{"formula": "hydroxylated α-cristobalite SiO₂(101) (single silanols, 4.9 OH/nm²)", "case": "band of the wag of CH2 bonded to two C (one mode per cell) at the reacting site after the step O-H* + Si(nPr)Cl3 → O-Si(nPr)Cl2* + HCl, 1.6 nm² cell", "xc": "r2SCAN+rVV10", "remark": "not checked against measurements; the product may have lower forms", "IR intensity per cell with the field normal to the surface [km/mol]": 0.0}
{"formula": "otherwise H-covered Si(001)-2×1", "case": "band of the rock of SiH3 bonded to Ge (4 modes per cell) at the reacting site after the step Si2H6(g) → SiH3* + SiH3* (at neighbouring atoms of two dimers in one row (bare Ge and bare Ge)), 2.4 nm² cell", "xc": "PBEsol", "remark": "not checked against measurements; the product may have lower forms", "IR intensity per cell with the field normal to the surface [km/mol]": 1.4}